[TASK] tetragonal CdMg₆Te₈Zn (P4/mmm) (remark: doubtful): density of states within about 0.4 eV of the Fermi level = 0.195 states/eV per atom
[LDA] cubic CuMg₃O₄ (Pm3̄m): density of states within about 0.4 eV of the Fermi level = 0.163 states/eV per atom, highest zone-centre vibration of the computed cell = 563.4 cm⁻¹
[HISS] Ti2Rh4SiGe (Cmmm): density of states within about 0.4 eV of the Fermi level = 0.131 states/eV per atom, shear modulus (Hill average) = 103.5 GPa, Young's modulus (Hill average) = 273.4 GPa, highest zone-centre vibration of the computed cell = 378.6 cm⁻¹, Poisson's ratio (Hill average) = 0.320, longitudinal speed of sound in a polycrystal = 6.478 km/s
[optB88-vdW] tetragonal CoFe₂Si (I4̄m2): density of states within about 0.4 eV of the Fermi level = 0.600 states/eV per atom, spin polarisation near the Fermi level = 1.93 %, largest spin moment on one atom = 2.586 μB
[optB86b-vdW] trigonal HfN₃NbV (P312): density of states within about 0.4 eV of the Fermi level = 0.468 states/eV per atom, spin polarisation near the Fermi level = -13.75 %, largest spin moment on one atom = 0.797 μB
[HSE06] orthorhombic Ag₂Si₂Yb (Fmmm): density of states within about 0.4 eV of the Fermi level = 0.259 states/eV per atom
[r²SCAN+SOC] CaMg2Zn3 (P4/mmm): density of states within about 0.4 eV of the Fermi level = 0.362 states/eV per atom
[optB86b-vdW] HfNbTiN3 (P312): density of states within about 0.4 eV of the Fermi level = 0.532 states/eV per atom
[r²SCAN-L] Ge3TeSe8 (R-3m): density of states within about 0.4 eV of the Fermi level = 0.248 states/eV per atom
[r²SCAN+SOC] triclinic Mo₄Ta (P1̄): density of states within about 0.4 eV of the Fermi level = 0.470 states/eV per atom
[HSE06] monoclinic Hf₃Pb₄Y₄Zr (C2/m), in the Y₄Hf₃ZrSb₄ lattice: density of states within about 0.4 eV of the Fermi level = 0.909 states/eV per atom
[SCAN] TaSi2 (Fddd): density of states within about 0.4 eV of the Fermi level = 0.259 states/eV per atom
[PBEsol] paramontroseite VO2 (Pnma), +1.8% shear strain between [001] and [100]: density of states within about 0.4 eV of the Fermi level = 0.512 states/eV per atom, spin polarisation near the Fermi level = 85.83 %, largest spin moment on one atom = 0.840 μB, energy relative to the unstrained cell = 0.518 meV/atom, shear stress = 0.885 GPa
[r2SCAN] Pt2CuGa (Fmmm): density of states within about 0.4 eV of the Fermi level = 0.238 states/eV per atom
[MS-PBEl] cubic MgMo₂O₄ (Fd3̄m), 3 GPa: density of states within about 0.4 eV of the Fermi level = 0.468 states/eV per atom
[PBEsol] monoclinic In₈PbSn (C2/m): density of states within about 0.4 eV of the Fermi level = 0.460 states/eV per atom, shear modulus (Hill average) = 7.42 GPa, Young's modulus (Hill average) = 21.09 GPa, highest zone-centre vibration of the computed cell = 113.6 cm⁻¹, energy of mixing from In4Sn and In4Pb in the C2/m structure = 1.179 meV/atom, Poisson's ratio (Hill average) = 0.422
[r2SCAN] tetragonal C₃Nb₂Ta (P4/nmm): density of states within about 0.4 eV of the Fermi level = 0.320 states/eV per atom
[LDA] CsCl-type CaPd (Pm3̄m): density of states within about 0.4 eV of the Fermi level = 0.366 states/eV per atom
[r2SCAN] trigonal AlAs₆In₅ (P3̄1m): density of states within about 0.4 eV of the Fermi level = 0.377 states/eV per atom, highest zone-centre vibration of the computed cell = 203.0 cm⁻¹, energy of mixing from AlAs and InAs in the P63/mmc structure = 25.90 meV/atom
[r²SCAN+D3(BJ)-ATM] monoclinic O₈P₂SrTa (C2/m), in the SrVP₂O₈ lattice: density of states within about 0.4 eV of the Fermi level = 0.334 states/eV per atom
[optB86b-vdW] monoclinic Ba₄Bi₃Zn₃ (Cm): density of states within about 0.4 eV of the Fermi level = 0.577 states/eV per atom
[HSE06] cubic CSi₃Ti₄ (Pm3̄m): density of states within about 0.4 eV of the Fermi level = 0.177 states/eV per atom, shear modulus (Hill average) = 64.75 GPa, Young's modulus (Hill average) = 168.9 GPa, highest zone-centre vibration of the computed cell = 479.9 cm⁻¹, Poisson's ratio (Hill average) = 0.304, longitudinal speed of sound in a polycrystal = 7.516 km/s
[PBEsol] trigonal CrNi₉W₂ (P3̄m1): density of states within about 0.4 eV of the Fermi level = 1.156 states/eV per atom, spin polarisation near the Fermi level = 27.87 %, shear modulus (Hill average) = 94.54 GPa, Young's modulus (Hill average) = 251.2 GPa, highest zone-centre vibration of the computed cell = 281.9 cm⁻¹, largest spin moment on one atom = 2.891 μB
[HSE06] hexagonal C₂SnV₃ (P6₃/mmc), in the V₃AlC₂ lattice: density of states within about 0.4 eV of the Fermi level = 0.491 states/eV per atom
[PBEsol] hexagonal C₂PTa₃ (P6₃/mmc): density of states within about 0.4 eV of the Fermi level = 0.364 states/eV per atom
[PBEsol+SOC] hexagonal AgTi₃ (P6₃/mmc): density of states within about 0.4 eV of the Fermi level = 1.573 states/eV per atom
[r²SCAN+D3(BJ)-ATM] monoclinic As₂La₃ (C2/m): density of states within about 0.4 eV of the Fermi level = 0.773 states/eV per atom
[PBEsol] tetragonal La₂PdSn (P4/mmm): density of states within about 0.4 eV of the Fermi level = 0.885 states/eV per atom, shear modulus (Hill average) = 19.18 GPa, Young's modulus (Hill average) = 51.94 GPa, highest zone-centre vibration of the computed cell = 176.5 cm⁻¹, Poisson's ratio (Hill average) = 0.354, longitudinal speed of sound in a polycrystal = 3.246 km/s
[r2SCAN] monoclinic Al₃As₆InSc₂ (Pm): density of states within about 0.4 eV of the Fermi level = 0.260 states/eV per atom
[r²SCAN+SOC] orthorhombic Al₂GaMo₃Sb₃ (Fmm2): density of states within about 0.4 eV of the Fermi level = 0.149 states/eV per atom, energy of mixing from MoAlSb and MoGaSb in the I4mm structure = 1.913 meV/atom
[r²SCAN+D3(BJ)-ATM] TaNbRu3 (Cmcm): density of states within about 0.4 eV of the Fermi level = 0.620 states/eV per atom, energy of mixing from Ta2Ru3 and Nb2Ru3 in the I4/mmm structure = 0.752 meV/atom
[HSE06] rhombohedral Al₂B₅N₆P (R3m), -1.5% (0001) biaxial strain: density of states within about 0.4 eV of the Fermi level = 0.031 states/eV per atom, energy relative to the unstrained cell = 6.964 meV/atom, mean in-plane stress, positive in tension = -9.497 GPa